Computed values

When NaAl5Ge [#63] is calculated with r2SCAN+rVV10, from the Fermi surface, the mean plasma frequency is 6.88 eV.
When LaCoC [P42/mmc] is calculated with r2SCAN+rVV10, from the Fermi surface, the mean plasma frequency is 1.60 eV.
When beta-ZrSi is calculated with r2SCAN, from the Fermi surface, the mean plasma frequency is 3.64 eV.
We ran r2SCAN, from the Fermi surface on Chevrel-phase YMo6S8 and found that its mean plasma frequency is 1.48 eV.
When Ca7Tl2N2Te [#65] is calculated with r2SCAN+rVV10, from the Fermi surface, the mean plasma frequency is 1.16 eV.
When Th3C2N [P-3m1] is calculated with r2SCAN, from the Fermi surface, the mean plasma frequency is 3.91 eV.
When HfTiSn [#194] is calculated with r2SCAN, from the Fermi surface, the mean plasma frequency is 1.20 eV.
We ran r2SCAN, from the Fermi surface on MnNiAsP [P3m1] and found that its mean plasma frequency is 4.65 eV.
When Ca3Pt2AuAs3 [#187] is calculated with PBEsol, from the Fermi surface, the mean plasma frequency is 4.15 eV.
We ran r2SCAN, from the Fermi surface on MnGaH3 [#221] and found that its mean plasma frequency is 6.01 eV.
When Sc6RuSb2 [#189] is calculated with PBE, from the Fermi surface, the mean plasma frequency is 2.11 eV.
When CsRuPt3P2 [#139] is calculated with r2SCAN, from the Fermi surface, the mean plasma frequency is 3.02 eV.
We ran r2SCAN+rVV10, from the Fermi surface on YAg2 [#139] and found that its mean plasma frequency is 4.63 eV.
We ran r2SCAN+rVV10, from the Fermi surface on Re2Cu8Al5 [#139] and found that its mean plasma frequency is 5.45 eV.
We ran r2SCAN+rVV10, from the Fermi surface on HfTaTe [P4/nmm] and found that its mean plasma frequency is 3.10 eV.
We ran r2SCAN, from the Fermi surface on Nb2V3Ga [#166] and found that its mean plasma frequency is 3.04 eV.
When CaNi2Si [#62] is calculated with r2SCAN, from the Fermi surface, the mean plasma frequency is 2.95 eV.
We ran r2SCAN+rVV10, from the Fermi surface on LiCuTe2 [#25] and found that its mean plasma frequency is 5.04 eV.
We ran r2SCAN, from the Fermi surface on TiCo2Ir [#123] and found that its mean plasma frequency is 4.43 eV.
We ran r2SCAN, from the Fermi surface on BaNi2H6 [#191] and found that its mean plasma frequency is 2.59 eV.
We ran r2SCAN+rVV10, from the Fermi surface on ScNb3C4 [#123] and found that its mean plasma frequency is 5.01 eV.
When Ti2Ni3Pd3 [#194] is calculated with r2SCAN, from the Fermi surface, the mean plasma frequency is 1.93 eV.
When PtPb4 [#125] is calculated with r2SCAN+rVV10, from the Fermi surface, the mean plasma frequency is 4.87 eV.
We ran r2SCAN+rVV10, from the Fermi surface on NiTe [#166] and found that its mean plasma frequency is 4.89 eV.